DFT results

A Mo atom (bonded to 10 Mo at 2.58 to 3.23 Å and 1 Ti at 3.02 Å; bonded to the added Ti; in the electrode's outer plane) at Ti on Al's site (2.3 Å into the amorphous Al2O3 from the electrode's outer plane) in a stack of amorphous Al2O3 between Mo(110) electrodes with 6.2 more O per nm² was studied in PBEsol ΔSCF on r2SCAN geometries (remark: atoms' shifts narrowly missed their lab check; one small model of the interface; the stack has a lower, rebuilt form; includes a wider rearrangement of the stack; atoms move off their sites), where its core-level Mo 3d binding-energy shift (relative to the same atom without the defect) equals -0.22 eV, its initial-state part of the Mo 3d shift (relative to the same atom without the defect) equals -0.19 eV and its final-state (screening) part of the Mo 3d shift (relative to the same atom without the defect) equals -0.03 eV. A Mo atom (bonded to 5 S at 2.38 to 2.40 Å and 1 Cl at 2.47 Å; bonded to the added Cl; 3.1 Å into the monolayer MoS2 from the interface) at Cl on S's site with added H (charge +1; spin moment 1 μB; 0.6 Å into the monolayer MoS2 from the interface) in a stack of HfO₂ (amorphous) on MoS₂ (monolayer) was studied in HSE06 ΔSCF on HSE06+D3(BJ) geometries (remark: atoms' shifts narrowly missed their lab check; one small model of the interface; the mean of any spin-split line), where its core-level Mo 3d binding-energy shift (relative to the mean line inside the monolayer MoS2 without the defect) equals 0.08 eV. Within HSE06 ΔSCF on r2SCAN geometries, Cl on S's site next to Se on S's site in 2H-MoS2 (P63/mmc) (2H polytype, at the measured lattice, charge +1, atom: Mo with 4 S at 2.39 to 2.40 Å, 1 Cl at 2.46 Å and 1 Se at 2.52 Å, 2.5 Å from the defect) (remark: such values missed their lab check, which had only other elements) is found to have a core-level Mo 3d binding-energy shift (relative to the perfect crystal) of 0.55 eV.